First-principles data

Crystal & Symmetry & Method & Remark & Result \\
\hline
Ru (10$\bar{1}$0)/CdCl$_2$ (0001) & - & r2SCAN+rVV10 with HSE06 band edges & this method failed a lab check: a barrier's change between two metals on one substrate & electron barrier 1.07 eV; hole barrier 3.79 eV \\
film of LiPd (10$\bar{1}$1) on AlGaN$_2$ (010) [wurtzite (10-10)] & - & r2SCAN+rVV10 & this method failed a lab check: work of separation & work of separation 1.95 J/m² \\
Ag (111)/Ta-terminated ε-Fe2N-structured Ta$_2$N (10$\bar{1}$1) interface & - & r2SCAN+rVV10 & - & work of separation 3.01 J/m²; work of adhesion (at most twice the metal's surface energy) 2.48 J/m²; contact angle 0 degrees; spacing 1.84 Å \\
orthorhombic La$_2$Co$_3$Si$_5$ (lanthanum cobalt silicide) & Ibam & DFT-r2SCAN & - & mass that the first step takes up as Cu 7.1 % \\
film of AlGaN$_2$ (010) [wurtzite (10-10)] on AuI (001) & - & r2SCAN+rVV10 & - & work of separation 0.339 J/m²; shortest distance across 3.33 Å; interface dipole 0.537 eV \\
film of ferroelectric orthorhombic HfO$_2$ (100) on hexagonal CdS (11$\bar{2}$0) & - & r2SCAN+rVV10 & - & work of separation 0.506 J/m²; shortest distance across 2.27 Å; interface dipole -0.525 eV \\
Pbcn V2C(110) on Fm-3m SrS(100) & - & r2SCAN+rVV10 & this method failed a lab check: work of separation & work of separation 1.64 J/m² \\
Pt (111)/MgB$_4$ (100) & - & r2SCAN+rVV10 with HSE06 band edges & this method failed a lab check: a barrier's change between two metals on one substrate & electron barrier 1.26 eV; hole barrier -0.591 eV \\